DFT results

PBE gives a 2D slab of In2SeS (remark: doubtful) an ionisation energy of 6.25 eV. PBE0@PBE predicts that a sheet of AuBr (+2% biaxial strain in its plane) has an ionisation energy of 6.42 eV. LDA predicts that a 2D slab of Hf2ZrSnS8 (using the Hf2TiSnS8 cell parameters) has an ionisation energy of 6.47 eV. HSE03 gives a 2D slab of Mg2SnBr6 (biaxially strained in plane by -1.6%) an ionisation energy of 6.56 eV. PBE gives a 2D slab of BSb an ionisation energy of 4.61 eV. LDA predicts that a 2D slab of Tl3Ga3Se4Te2 (remark: doubtful) has an ionisation energy of 5.84 eV. HSE06@PBE gives a 2D slab of Bi3Sb3SeS2Te6 (biaxially strained in plane by +1.6%) (remark: doubtful) an ionisation energy of 5.27 eV. r2SCAN gives a 2D slab of SnSiSSe3 (biaxially strained in plane by +1.2%) (remark: doubtful) an ionisation energy of 5.99 eV. PBE gives a 2D slab of MnBi2Se4 an ionisation energy of 5.26 eV. PBE predicts that a 2D slab of WSe2 (biaxially strained in plane by +2%) has an ionisation energy of 5.18 eV. MS2 gives a 2D slab of WMoS2Te2 (remark: doubtful) an ionisation energy of 5.22 eV. HSE06 gives a 2D slab of HfSnS4 an ionisation energy of 7.27 eV. PBE gives a 2D slab of NbOBrI an ionisation energy of 5.53 eV. PBEsol gives a 2D slab of MoW3S2Se6 (remark: doubtful) an ionisation energy of 5.47 eV. r2SCAN+rVV10 predicts that a sheet of WMoS4 has an ionisation energy of 6.05 eV. HSEsol predicts that a 2D slab of Sc2SeTe2 has an ionisation energy of 5.56 eV. LAK predicts that a 2D slab of PbSe has an ionisation energy of 4.48 eV. PBEsol+D3 predicts that a 2D slab of GaSe (biaxially strained in plane by +0.75%) has an ionisation energy of 5.84 eV. RPBE predicts that a 2D slab of In2Ga2SSe3 (remark: doubtful) has an ionisation energy of 5.64 eV. PBE predicts that a 2D slab of ZrSSe (biaxially strained in plane by +1%) (remark: doubtful) has an ionisation energy of 6.03 eV. HSE06@PBE gives a 2D slab of In2TaNbP4I4 (remark: doubtful) an ionisation energy of 5.90 eV. HSE06 gives a sheet of Sn2SSe an ionisation energy of 4.74 eV. PBE predicts that a 2D slab of CdHgBr4 has an ionisation energy of 7.09 eV. PBEsol gives a sheet of SbInSe2Te (+2% biaxial strain in its plane) an ionisation energy of 5.39 eV. PBEsol+D3(BJ) gives a sheet of Sn2AsPCl2 (remark: doubtful) an ionisation energy of 5.80 eV. HSE06 gives a 2D slab of Sb2SeTe2 (remark: doubtful) an ionisation energy of 5.75 eV. PBEsol predicts that a sheet of SnPt3S2Se6 has an ionisation energy of 5.49 eV. LDA predicts that a sheet of SnPt2Te6 has an ionisation energy of 4.93 eV. LDA predicts that a 2D slab of WO2 has an ionisation energy of 6.55 eV. PBEsol gives a sheet of In2TeSe (+2% biaxial strain in its plane) an ionisation energy of 5.24 eV. PBEsol predicts that a sheet of CdGeBr6 has an ionisation energy of 6.92 eV. r2SCAN predicts that a sheet of MoSe2 has an ionisation energy of 5.57 eV.